Calculated properties

[DFT (r2SCAN)] CrRhP in P-62m, No. 189: compression modulus = 185 GPa